Simulation summary

Mn$_3$GaN (Pm$\bar{3}$m, cubic), +1.5% (001) biaxial strain, out-of-plane dimension fixed | LDA | net magnetic moment 0.60 μB/atom
NiO (P4/nmm, tetragonal) | LDA (remark: doubtful) | net magnetic moment 0.00 μB/atom
CoNi$_3$Al$_4$ (Im$\bar{3}$m, cubic), under biaxial strain of +1% in the (001) plane | AM05 | net magnetic moment 0.07 μB/atom
VCo$_3$N (Pm$\bar{3}$m, cubic), under biaxial strain of +1.5% in the (001) plane | PBE | net magnetic moment 0.97 μB/atom
Sr3Ru2CoO9 (P-1) | PBE+U | net magnetic moment 0.27 μB/atom
fcc Ni | rVV10 | net magnetic moment 0.66 μB/atom; vs experimental value: saturation moment per atom 0.615 μB
MnB$_2$ (P6/mmm, hexagonal), +1.6% (0001) biaxial strain, out-of-plane dimension fixed | PBEsol | net magnetic moment 0.00 μB/atom; vs experimental value: unstrained MnB2 (P6/mmm): saturation moment per atom 0.19 μB (per Mn atom, corrected for Mn3B4 impurity)
VWO4 (Cmmm) | PBE (remark: not the ground state) | net magnetic moment 0.33 μB/atom
CrNbTe$_4$ (P2/m, monoclinic), constrained to the CrVTe$_4$ lattice | rev-vdW-DF2 | net magnetic moment 0.40 μB/atom
AgScV$_2$O$_6$ (P4/mmm, tetragonal) | rSCAN (remark: doubtful) | net magnetic moment 0.20 μB/atom
Sr$_3$Cr$_2$Ge$_4$O$_{14}$ (P1, triclinic) | PBE+U | net magnetic moment 0.26 μB/atom
scacchite (MnCl$_2$) | LDA+U (remark: not the ground state) | net magnetic moment 1.67 μB/atom